DFT results

Crystal; Space group; System; Method; Remark; Substitution energy [eV]
ordered Hf0.25Zr0.75N; Pm-3m, No. 221; O_N (next to 6 Zr), substitution level 1/16; r2SCAN; doubtful: it includes the strain energy of another functional's geometry; -1.45
B2 ScAl; Pm-3m, No. 221; Pd_Al, substitution level 1/16; SevenNet-0 (machine-learned potential); -; -0.88
GeSi3O8; Pmmm; Ga substituting for Si (site 2 of 3), 1 in 12; LDA; doubtful: it includes the strain energy of another functional's geometry; 4.49
Hf4CoIr3Sb4; P-43m, No. 215; Bi_Sb, substitution level 1/8; r2SCAN; -; 1.09
corundum-type In2O3; R-3c; Ge substituting for In, 1 in 12; PBE; -; 0.78
ordered Ge0.5Si4.5C2; Cm, No. 8; Ga_Si (site 4 of 9), substitution level 1/18; PET-OMat-S (machine-learned potential); -; 0.37
BAl3As4; Amm2, No. 38; Si_B, substitution level 1/4; PET-OMAD-S+D3(BJ) (machine-learned potential); -; -1.10
omeiite (OsAs2); -; C_As, substitution level 1/16; r2SCAN; -; 4.02
Hf2S; P63/mmc, No. 194; Cl_S, substitution level 1/8; optB88-vdW; doubtful: it includes the strain energy of another functional's geometry; 1.70
ordered Sn0.125Ge0.875; Amm2, No. 38; Sb_Sn, substitution level 1/4; r2SCAN; -; 0.58
Mo3CrN4; P-6m2, No. 187; O_N (next to 6 Mo), substitution level 1/16; PBEsol; doubtful: it includes the strain energy of another functional's geometry; -0.40
FeSi-type RuSi; P213; Ge substituting for Si, 1 in 16; PET-OMAD-S (machine-learned potential); -; 0.83
In2AlSb3; P3m1, No. 156; Cd_Al, substitution level 1/4; PET-OMat-S (machine-learned potential); -; 0.31
SnSi5; I-4m2, No. 119; In_Sn, substitution level 1/5; PBEsol; -; 0.68
KCu4S3; P4/mmm, No. 123; Se_S (4-fold site), substitution level 1/12; PBEsol; -; 0.29
AgTaS3; Cmcm, No. 63; P_S (4-fold site), substitution level 1/18; PBEsol; -; 1.39